Calculated properties

rMS-RPBEl predicts that monoclinic Pd5In [#12] has a density of states within about 0.2 eV of the Fermi energy of 0.912 states/eV per atom. HSE06 predicts that orthorhombic W2MoCo3 [#25] has a density of states within about 0.2 eV of the Fermi energy of 0.615 states/eV per atom. r2SCAN+SOC predicts that tetragonal Ti2Rh [#139] has a density of states within about 0.2 eV of the Fermi energy of 0.422 states/eV per atom and a Fermi velocity averaged over the Fermi surface of 4.425 10⁵ m/s. r²SCAN gives a freestanding sheet of TaMoS2Se2 (uniaxial strain ε_xx = +4%, x ∥ shortest lattice vector) a density of states within about 0.2 eV of the Fermi energy of 0.418 states/eV per atom, an E_strain of 16.30 meV atom⁻¹ and a uniaxial stress (tension positive) of 3.890 N/m. HSE06 gives tetragonal ErFeGa5 [#123] a density of states within about 0.2 eV of the Fermi energy of 0.276 states/eV per atom, a spin polarisation near the Fermi level of -11.45 % and a largest atomic spin magnetic moment of 2.986 μ_B. PBEsol predicts that orthorhombic Hf2ZrTi3Ge2Si [#38] (using the ZrNb2Ti3Ge2Si cell parameters) has a density of states within about 0.2 eV of the Fermi energy of 0.543 states/eV per atom. WC predicts that orthorhombic PdZn [#59] has a density of states within about 0.2 eV of the Fermi energy of 0.323 states/eV per atom and a Fermi velocity averaged over the Fermi surface of 8.413 10⁵ m/s. HISS predicts that orthorhombic MnB (manganese monoboride) [#63] (biaxially strained by -0.8% in the (010) plane) has a density of states within about 0.2 eV of the Fermi energy of 0.226 states/eV per atom, a spin polarisation near the Fermi level of -12.53 % and a largest atomic spin magnetic moment of 2.843 μ_B.